- dehydrated amorphous SiO2 with strained, exposed Si sites and 1.4 free OH/nm², C atom (bonded to 3 H and Si; one of 3 alike) of intact adsorbed SiMe3(NEt2), surface coverage 0.69 nm⁻²: r2SCAN ΔSCF on r2SCAN+rVV10 geometries (remark: not checked against measurements; one small patch, and a learned potential made the glass; the surface is metastable, as it has a lower form) core-level C 1s binding-energy shift (relative to C bonded to 3 H and Si in gaseous SiMe3(NEt2)) 0.91 eV, initial-state part of the C 1s shift (relative to C bonded to 3 H and Si in gaseous SiMe3(NEt2)) 1.60 eV, final-state (screening) part of the C 1s shift (relative to C bonded to 3 H and Si in gaseous SiMe3(NEt2)) -0.69 eV